Computed values

H interstitial defect in a low-density amorphous InGaZnO₄ network (4.75 g cm⁻³) (Fermi level at the conduction band minimum, against ½H2) was studied in r2SCAN (remark: a learned potential made the glass; not checked against measurements), where its σ(E_f) over sites, q = +1 equals 0.25 eV and its standard deviation of E_form across sites for q = -1 (only the hydride included at q = -1) equals 0.34 eV.
interstitial H in amorphous In-Ga-Zn oxide (In:Ga:Zn = 1:1:4) (Fermi level at the conduction band minimum, against ½H2) was studied in HSE06 (relaxed in HSE06) (remark: a learned potential made the glass; not checked against measurements; some of its traps are shallow in r2SCAN, and may ionise in a larger cell), where its σ(E_f) over sites, q = -1 equals 0.43 eV.
one F atom replacing one O atom in amorphous In-Ga oxide (In:Ga atomic ratio 2:1) (Fermi level at the conduction band minimum, against ½F2 and ½O2) was studied in HISS (remark: a learned potential made the glass; not checked against measurements; some of its traps are shallow in r2SCAN, and may ionise in a larger cell), where its σ(E_f) over sites, q = -1 equals 0.62 eV.
Within HISS, Cl on O's site in amorphous In-Ga-Zn oxide (In:Ga:Zn = 3:2:1) (Fermi level at the conduction band minimum, against ½Cl2 and ½O2) (remark: a learned potential made the glass; not checked against measurements) is found to have a σ(E_f) over sites, q = +1 of 0.71 eV.
Within r2SCAN, substitutional N at the O site in a-InGaZnO with In:Ga:Zn = 3:1:1 (Fermi level at the conduction band minimum, against ½N2 and ½O2) (remark: a learned potential made the glass; not checked against measurements, and a related check on crystals missed) is found to have a σ(E_f) over sites, q = +1 of 0.50 eV and a σ(E_f) over sites, q = -1 of 0.21 eV.
O vacancy in amorphous In–Ga–Zn–O with a cation ratio In:Ga:Zn of 1:3:2 (Fermi level at the conduction band minimum, against ½O2) was studied in HISS (remark: a learned potential made the glass; not checked against measurements), where its σ(E_f) over sites, q = +2 equals 0.72 eV and its σ(E_f) over sites, q = 0 equals 0.41 eV.
amorphous indium zinc oxide (In:Zn = 1:5 in atomic ratio) with interstitial hydrogen (Fermi level at the conduction band minimum, against ½H2) was studied in r2SCAN (remark: a learned potential made the glass; not checked against measurements), where its σ(E_f) over sites, q = +1 equals 0.19 eV and its standard deviation of E_form across sites for q = -1 (only the hydride included at q = -1) equals 0.36 eV.
Within DD-PBE0, substitutional N at the O site in a-InGaZnO with In:Ga:Zn = 1:1:2 (Fermi level at the conduction band minimum, against ½N2 and ½O2) (remark: a learned potential made the glass; not checked against measurements, and a related check on crystals missed) is found to have a σ(E_f) over sites, q = +1 of 0.53 eV and a σ(E_f) over sites, q = -1 of 0.28 eV.
Within HISS, substitutional N at the O site in a-InGaZnO with In:Ga:Zn = 4:1:1 (Fermi level at the conduction band minimum, against ½N2 and ½O2) (remark: a learned potential made the glass; not checked against measurements, and a related check on crystals missed; a single hole may be bound too weakly) is found to have a σ(E_f) over sites, q = 0 of 0.25 eV.
Within DD-PBE0, a doubly H-occupied O vacancy in amorphous Ga₂O₃ (Fermi level at the conduction band minimum, against ½O2 and ½H2) (remark: a learned potential made the glass; not checked against measurements) is found to have a σ(E_f) over sites, q = +2 of 0.28 eV and a σ(E_f) over sites, q = 0 of 0.29 eV.
Within HISS, an O vacancy holding one H in amorphous Ga-Zn oxide (Ga:Zn = 5:1) (Fermi level at the conduction band minimum, against ½O2 and ½H2) (remark: a learned potential made the glass; not checked against measurements) is found to have a σ(E_f) over sites, q = +1 of 0.43 eV and a σ(E_f) over sites, q = -1 of 0.44 eV.
Within r2SCAN, one Cl atom replacing one O atom in amorphous In-Zn oxide (In:Zn atomic ratio 5:1) (Fermi level at the conduction band minimum, against ½Cl2 and ½O2) (remark: a learned potential made the glass; not checked against measurements; some sites trap no further electrons) is found to have a σ(E_f) over sites, q = +1 of 0.23 eV.
two H trapped at one O vacancy in amorphous In–Ga–Zn–O with an In:Ga:Zn cation ratio of 5:1:6 (Fermi level at the conduction band minimum, against ½O2 and ½H2) was studied in HISS (remark: a learned potential made the glass; not checked against measurements), where its σ(E_f) over sites, q = +2 equals 0.67 eV.
substitutional N at the O site in a-InGaZnO with In:Ga:Zn = 5:1:3 (Fermi level at the conduction band minimum, against ½N2 and ½O2) was studied in DD-PBE0 (remark: a learned potential made the glass; not checked against measurements, and a related check on crystals missed; a single hole may be bound too weakly), where its σ(E_f) over sites, q = 0 equals 0.25 eV.
Within HSE06, interstitial O in amorphous In-Ga oxide (In:Ga = 1:5) (Fermi level at the conduction band minimum, against ½O2) (remark: a learned potential made the glass; not checked against measurements, and a related check on crystals missed) is found to have a σ(E_f) over sites, q = 0 of 0.14 eV and a σ(E_f) over sites, q = -2 of 0.42 eV.
Within DD-PBE0, interstitial Cl in amorphous In-Ga-Zn-O with an In:Ga:Zn atomic ratio of 2:2:1 (Fermi level at the conduction band minimum, against ½Cl2) (remark: a learned potential made the glass; not checked against measurements) is found to have a σ(E_f) over sites, q = -1 of 0.55 eV.
Within DD-PBE0, substitutional F at the O site in a-InGaZnO with In:Ga:Zn = 2:1:2 (Fermi level at the conduction band minimum, against ½F2 and ½O2) (remark: a learned potential made the glass; not checked against measurements; some sites trap no further electrons; some of its traps are shallow in r2SCAN, and may ionise in a larger cell) is found to have a σ(E_f) over sites, q = -1 of 0.55 eV.
F_O in a-In₂O₃ (Fermi level at the conduction band minimum, against ½F2 and ½O2) was studied in r2SCAN (remark: a learned potential made the glass; not checked against measurements; some sites trap no further electrons), where its σ(E_f) over sites, q = +1 equals 0.30 eV.
one Cl atom replacing one O atom in amorphous In-Zn oxide (In:Zn atomic ratio 1:1) (Fermi level at the conduction band minimum, against ½Cl2 and ½O2) was studied in HISS (remark: a learned potential made the glass; not checked against measurements; the sites that gave a value needn't be typical; some sites trap no further electrons; some of its traps are shallow in r2SCAN, and may ionise in a larger cell), where its σ(E_f) over sites, q = -1 equals 0.83 eV.
amorphous indium gallium oxide (In:Ga = 3:1 in atomic ratio) with interstitial chlorine (Fermi level at the conduction band minimum, against ½Cl2) was studied in r2SCAN (remark: a learned potential made the glass; not checked against measurements), where its σ(E_f) over sites, q = -1 equals 0.21 eV.
Within r2SCAN, O vacancy in amorphous In–Ga–Zn–O with a cation ratio In:Ga:Zn of 2:1:1 (Fermi level at the conduction band minimum, against ½O2) (remark: a learned potential made the glass; not checked against measurements; some of its traps are shallow in r2SCAN, and may ionise in a larger cell) is found to have a σ(E_f) over sites, q = 0 of 0.40 eV.
Within DD-PBE0, amorphous indium zinc oxide (In:Zn = 1:2 in atomic ratio) with interstitial oxygen (Fermi level at the conduction band minimum, against ½O2) (remark: a learned potential made the glass; not checked against measurements, and a related check on crystals missed) is found to have a σ(E_f) over sites, q = 0 of 0.21 eV and a σ(E_f) over sites, q = -2 of 0.44 eV.
O vacancy in amorphous In–Ga–Zn–O with a cation ratio In:Ga:Zn of 1:3:6 (Fermi level at the conduction band minimum, against ½O2) was studied in HSE06 (relaxed in HSE06) (remark: a learned potential made the glass; not checked against measurements), where its σ(E_f) over sites, q = +2 equals 0.68 eV.
Within HSE06 (relaxed in HSE06), O vacancy in amorphous In–Ga–Zn–O with a cation ratio In:Ga:Zn of 3:1:2 (Fermi level at the conduction band minimum, against ½O2) (remark: a learned potential made the glass; not checked against measurements) is found to have a σ(E_f) over sites, q = +2 of 0.59 eV.
amorphous indium gallium oxide (In:Ga = 1:1 in atomic ratio) with interstitial oxygen (Fermi level at the conduction band minimum, against ½O2) was studied in DD-PBE0 (remark: a learned potential made the glass; not checked against measurements, and a related check on crystals missed), where its σ(E_f) over sites, q = 0 equals 0.16 eV and its σ(E_f) over sites, q = -2 equals 0.33 eV.
substitutional F at the O site in a-InGaZnO with In:Ga:Zn = 4:2:3 (Fermi level at the conduction band minimum, against ½F2 and ½O2) was studied in HSE06 (relaxed in HSE06) (remark: a learned potential made the glass; not checked against measurements), where its σ(E_f) over sites, q = +1 equals 0.32 eV.
Within r2SCAN, amorphous indium gallium oxide (In:Ga = 1:2 in atomic ratio) with interstitial oxygen (Fermi level at the conduction band minimum, against ½O2) (remark: a learned potential made the glass; not checked against measurements, and a related check on crystals missed) is found to have a σ(E_f) over sites, q = 0 of 0.28 eV and a σ(E_f) over sites, q = -2 of 0.31 eV.
Within HSE06 (relaxed in HSE06), an O vacancy holding one H in amorphous Ga-Zn oxide (Ga:Zn = 2:1) (Fermi level at the conduction band minimum, against ½O2 and ½H2) (remark: a learned potential made the glass; not checked against measurements) is found to have a σ(E_f) over sites, q = +1 of 0.46 eV.
one F atom replacing one O atom in amorphous In-Zn oxide (In:Zn atomic ratio 1:3) (Fermi level at the conduction band minimum, against ½F2 and ½O2) was studied in HSE06 (remark: a learned potential made the glass; not checked against measurements; some sites trap no further electrons), where its σ(E_f) over sites, q = +1 equals 0.36 eV.
Within HSE06, amorphous gallium zinc oxide (Ga:Zn = 1:2 in atomic ratio) with interstitial hydrogen (Fermi level at the conduction band minimum, against ½H2) (remark: a learned potential made the glass; not checked against measurements) is found to have a σ(E_f) over sites, q = +1 of 0.24 eV and a standard deviation of E_form across sites for q = -1 (only the hydride included at q = -1) of 0.27 eV.
amorphous indium zinc oxide (In:Zn = 2:1 in atomic ratio) with interstitial hydrogen (Fermi level at the conduction band minimum, against ½H2) was studied in DD-PBE0 (remark: a learned potential made the glass; not checked against measurements; some of its traps are shallow in r2SCAN, and may ionise in a larger cell), where its σ(E_f) over sites, q = -1 equals 0.57 eV and its standard deviation of E_form across sites for q = -1 (only the hydride included at q = -1) equals 0.39 eV.
an O vacancy holding one H in amorphous In-Sn-Zn oxide (In:Sn:Zn = 3:1:2) (Fermi level at the conduction band minimum, against ½O2 and ½H2) was studied in HSE06 (relaxed in HSE06) (remark: a learned potential made the glass; not checked against measurements), where its σ(E_f) over sites, q = +1 equals 0.32 eV.